Computed values

1. (111) antifluorite Li2Te surface, 11.2 Å film: DFT-PBEsol E_surf 0.27 J/m^2
2. (101) RuCuAl4 surface (P4/mmm), 10.0 Å film: DFT-r2SCAN (remark: doubtful: it includes the strain energy of another functional's geometry) E_surf 1.30 J/m^2
3. (110) TaReSi4 surface (C2/m), 9.0 Å film: DFT-PBEsol (remark: doubtful: it includes the strain energy of another functional's geometry) E_surf 2.12 J/m^2
4. (001) HT-clinoenstatite MgSiO3 surface, 4.9 Å film: PBE+D3 (remark: doubtful: it includes the strain energy of another functional's geometry) E_surf 1.28 J/m^2
5. (110) B2 CoTi surface, 12.7 Å film: DFT-PBE (remark: doubtful) E_surf 1.83 J/m^2
6. (010) Ta2S5 surface (Pmmn), 14.6 Å film: DFT-PBEsol E_surf 0.58 J/m^2
7. (010) PdNiGe2 surface (P2_1/m), 5.2 Å film: rev-vdW-DF2 (remark: doubtful: it includes the strain energy of another functional's geometry) E_surf 1.47 J/m^2
8. (110) LaAlGe surface (I4_1md), 4.6 Å film: DFT-PBEsol E_surf 1.14 J/m^2